Q: What does rev-vdW-DF2 give for the surface step Ti(CH3)Cl3* + H* → TiCl3* + CH4* on the Al-terminated Al3Ti(110) surface carrying 17.1 preadsorbed H per nm² (periodic surface cell of 1.4 square nanometres) (remark: this method missed its lab check on clean surfaces' barriers; the layer rearranges into a higher form than its reference, and a lower one may exist; the search may have missed a lower arrangement of the layer)?
A: The reaction barrier referenced to the separately adsorbed reactants is 0.48 eV.

Q: What does rev-vdW-DF2 give for the Langmuir–Hinshelwood reaction between NH3* and F* giving NH2* and HF* on Si-terminated HfSi(210) (axis convention b < c < a) (remark: this method missed its lab check)?
A: The reaction barrier referenced to the separately adsorbed reactants is 1.84 eV.

Q: What does r2SCAN+rVV10//rev-vdW-DF2 give for the reaction MoH2Cp2* + H* → MoHCp2* + H2* on Si-terminated Mo5Si3(110) (remark: the same calculation in rev-vdW-DF2 missed its lab check; a lower path, on which other bonds change too, may exist)?
A: The reaction barrier referenced to the separately adsorbed reactants is 1.84 eV.

Q: What does optB88-vdW//rev-vdW-DF2 give for the reaction Ru(chd)(CO)3* + O* → Ru(CO)3* + cyclo[CH(O)CH2CH2CHCHCH]* on Ru(10-15) precovered with 5.9 O per nm² (1.69 nm² cell, chd: 1,3-cyclohexadiene) (remark: the same calculation in rev-vdW-DF2 missed its lab check on clean surfaces' barriers; a ligand is bound by another atom than usual; the layer rearranges into a higher form than its reference, and a lower one may exist; an adsorbed state may be short-lived; the barrier may be far too high, as the path may not begin at the reactant's lowest pose; the search may have missed a lower arrangement of the layer; only an estimate, as no saddle converged)?
A: The reaction barrier referenced to the separately adsorbed reactants is 2.06 eV.

Task: estimate the rev-vdW-DF2 result for ZrBr4* + AlH2* → AlH2Br* + ZrBr3* over Al-terminated ZrAl3(110) in the D0_23 structure (remark: this method missed its lab check).
Answer: reaction barrier referenced to the separately adsorbed reactants 0.42 eV

Q: What does RPBE//rev-vdW-DF2 give for the reaction NH3* + O* → NH2* + OH* on Rh(111) precovered with 11.9 O per nm² (1.01 nm² cell)?
A: The reaction barrier referenced to the separately adsorbed reactants is 1.89 eV, the activation barrier for the back reaction starting from separately adsorbed products is 0.96 eV and the ΔETS relative to the clean surface (gas-phase reference for both) is 1.91 eV.

Task: estimate the rev-vdW-DF2 result for the reaction Zr(CH3O)(MeCp)2(CH3)* + H* → Zr(MeCp)2(CH3)* + CH3OH* on Si-terminated ZrSi2(021) (axes c < a < b) (remark: this method missed its lab check; only an estimate, as no saddle converged).
Answer: reaction barrier referenced to the separately adsorbed reactants 2.07 eV

Task: estimate the rev-vdW-DF2 result for the reaction Sc(N(CH3)2)3* + H* → Sc(N(CH3)2)2* + HN(CH3)2* on Sc/Si-terminated ScSi(010) (axes c < a < b) (remark: this method missed its lab check; the saddle is only one stage's, and another may be higher; DFT didn't follow the whole path).
Answer: reaction barrier referenced to the separately adsorbed reactants 1.74 eV

Task: estimate the r2SCAN+rVV10//rev-vdW-DF2 result for the reaction Ni(CH2CHCH2)(Cp)* + H* → Ni(CH2CHCH2)* + CpH* on Al-terminated Ni2Al3(10-11) (remark: the same calculation in rev-vdW-DF2 missed its lab check; the path may rise further; only an estimate, as no saddle converged).
Answer: reaction barrier referenced to the separately adsorbed reactants 0.49 eV

Q: What does RPBE//rev-vdW-DF2 give for the elementary step Si2H6(ads) + I(ads) → SiH3SiH2(ads) + HI(ads) on tetragonal MoSi2(110) (Mo/Si termination) (remark: an adsorbate has partly split)?
A: The reaction barrier referenced to the separately adsorbed reactants is 1.18 eV.

Task: estimate the rev-vdW-DF2 result for the step in which adsorbed SiH4 and adsorbed I react to give adsorbed SiH3 and adsorbed HI on Si/Ti-terminated Ti5Si3(0001) (remark: this method missed its lab check; the program warned about an electronic state; a much lower path may exist; the path's real top is probably higher; only an estimate, as no saddle converged).
Answer: reaction barrier referenced to the separately adsorbed reactants 3.09 eV

Q: What does optB88-vdW//rev-vdW-DF2 give for the reaction Ir(acac)(CO)2* + O* → Ir(acac)(CO)* + CO2* on Ir(111) precovered with 7.4 O per nm² (1.61 nm² cell, acac: acetylacetonate) (remark: the same calculation in rev-vdW-DF2 missed its lab check on clean surfaces' barriers; the barrier may be too low, as DFT didn't follow the whole path)?
A: The reaction barrier referenced to the separately adsorbed reactants is 1.62 eV.

Task: estimate the r2SCAN+rVV10//rev-vdW-DF2 result for the reaction MoOCl4* + Si* → MoOCl3* + SiCl* on Mo(321) precovered with 5.4 Si per nm² (1.11 nm² cell) (remark: the same calculation in rev-vdW-DF2 missed its lab check on clean surfaces' barriers; it may split as it lands; a lower minimum lies just before the saddle; only an estimate, as no saddle converged).
Answer: reaction barrier referenced to the separately adsorbed reactants 0.04 eV

Q: What does rev-vdW-DF2 give for the reaction H2O* + Cl* → HCl* + OH* on Al/Ru-terminated RuAl(110) (remark: this method missed its lab check)?
A: The reaction barrier referenced to the separately adsorbed reactants is 0.94 eV.

Task: estimate the RPBE//rev-vdW-DF2 result for the reaction Cu(hfac)* + H* → Cu* + Hhfac* on Al/Cu-terminated θ-CuAl2(101) (Hhfac: hexafluoroacetylacetone (enol), hfac: hexafluoroacetylacetonate) (remark: the saddle is only one stage's, and another may be higher; a lower path, on which other bonds change too, may exist; the barrier may be far too high, as the path may not begin at the reactant's lowest pose; DFT didn't follow the whole path).
Answer: reaction barrier referenced to the separately adsorbed reactants 2.14 eV

Task: estimate the rev-vdW-DF2 result for the step in which adsorbed HfBr4 and adsorbed H react to give adsorbed HfBr3 and adsorbed HBr on Hf/N-terminated HfN(100) (remark: this method missed its lab check; freeing the products takes more than this barrier; a reactant or product has no intact minimum).
Answer: reaction barrier referenced to the separately adsorbed reactants 3.23 eV

Task: estimate the RPBE//rev-vdW-DF2 result for the elementary step TiCl4(ads) + SiH3(ads) → TiCl3(ads) + SiH3Cl(ads) on Si/Ti-terminated C54 TiSi2(131) (a < b < c axis setting) (remark: the saddle has no imaginary mode on a rigid slab; the barrier may be too low, as DFT didn't follow the whole path).
Answer: reaction barrier referenced to the separately adsorbed reactants 1.20 eV

Task: estimate the optB88-vdW//rev-vdW-DF2 result for the step in which adsorbed CoH(PF3)4 and adsorbed H react to give adsorbed Co(PF3)4 and adsorbed H2 on Co/Si-terminated CoSi2(110) (remark: the same calculation in rev-vdW-DF2 missed its lab check).
Answer: reaction barrier referenced to the separately adsorbed reactants 0.65 eV

Q: What does rev-vdW-DF2 give for the WO2(C2H5)Cl* + H* → WO2Cl* + C2H6* step on the (110) surface of W (remark: this method missed its lab check)?
A: The reaction barrier referenced to the separately adsorbed reactants is 1.54 eV.

Q: What does r2SCAN+rVV10//rev-vdW-DF2 give for the reaction Ta((CH3)3CN)(N(CH3)2)2N* + H* → Ta((CH3)3CN)(N(CH3)2)N* + HN(CH3)2* on N-terminated ε-TaN(10-11) (remark: the same calculation in rev-vdW-DF2 missed its lab check)?
A: The reaction barrier referenced to the separately adsorbed reactants is 1.83 eV.

Task: estimate the RPBE//rev-vdW-DF2 result for the β-Mo2N(001) surface reaction MoO(NH2)Cl3(ad) + H(ad) → MoO(NH2)Cl2(ad) + HCl(ad) (Mo/N termination) (remark: a much lower path may exist; the path's real top is probably higher; only an estimate, as no saddle converged).
Answer: reaction barrier referenced to the separately adsorbed reactants 4.82 eV

Task: estimate the RPBE//rev-vdW-DF2 result for the reaction H2* + Cl* → HCl* + H* on Ni-terminated δ-Ni2Si(100) (axes b < a < c) precovered with 5.7 Cl per nm² (periodic surface cell of 1.05 square nanometres).
Answer: reaction barrier referenced to the separately adsorbed reactants 1.02 eV

Task: estimate the r2SCAN+rVV10//rev-vdW-DF2 result for the reaction Ni(Me-amd)2* + H* → Ni(Me-amd)* + HMe-amd* on Ni(111) (HMe-amd: N,N'-dimethylacetamidine, Me-amd: N,N'-dimethylacetamidinate) (remark: the same calculation in rev-vdW-DF2 missed its lab check; its magnetic state may differ from rev-vdW-DF2's; the saddle is only one stage's, and another may be higher; DFT didn't follow the whole path).
Answer: reaction barrier referenced to the separately adsorbed reactants 1.59 eV

Q: What does rev-vdW-DF2 give for the reaction Al(CH3CH(CH2)CH3)* + H* → Al* + CH3CH(CH3)CH3* on Al/Cu-terminated η2-CuAl(001) (axes b < c < a) (remark: this method missed its lab check; a lower minimum lies just before the saddle)?
A: The reaction barrier referenced to the separately adsorbed reactants is 1.27 eV.